Computed values

Q: What does r²SCANh give for KAgSb2S4(100) surface in C2, no. 5 (10.2 Å slab)?
A: The IP is 5.49 eV.

Task: estimate the r²SCAN+D3(BJ) result for a (010) film of CaF2 (about 8 Å thick, with Br for the outermost F).
Answer: IP 6.26 eV

Q: What does GGA-PBEsol give for the (010) surface of alpha-SnS in Pnma (4.0 Å film)?
A: The IP is 5.21 eV.
When SnS (Pnma) is measured, the ionisation energy is 4.71 eV (single crystal, 300 K, XPS).

Task: estimate the HSE06+D3(BJ) result for cubic Mg2Ge(111) surface (14.7 Å slab).
Answer: IP 3.49 eV

Task: estimate the GGA-PBEsol result for the (11-20) surface of Sn2GeSeTe2 in P3m1 (8.5 Å film).
Answer: IP 4.62 eV

Task: estimate the r²SCAN result for beta-Si3N4(0001) surface in P6_3/m, no. 176 (5.8 Å slab).
Answer: IP 6.42 eV

Task: estimate the PBE0@PBE result for zinc-blende CdTe(110) surface in F-43m, no. 216 (20.6 Å slab).
Answer: IP 6.03 eV
Measurements on it find an ionisation energy of 5.78 eV ((110) face, photothreshold).

Q: What does PBE+D3(BJ) give for the (100) surface of K2MgCl4 in I4/mmm (4.9 Å film)?
A: The IP is 6.57 eV.

Q: What does PBE0@PBE give for a sheet of litharge (PbO) (5-layer)?
A: The IP is 5.15 eV.

Q: What does SCAN give for beta-Ge3N4(0001) surface (7.8 Å slab)?
A: The IP is 6.21 eV.

Q: What does GGA-PBE give for cubic BN(110) surface (5.1 Å slab)?
A: The IP is 6.46 eV.

Task: estimate the HSEsol result for alpha-quartz SiO2(0001) surface in P3_221, no. 154 (7.4 Å slab).
Answer: IP 9.74 eV
In the lab, SiO2 (amorphous) shows an ionisation energy of 9.4 eV.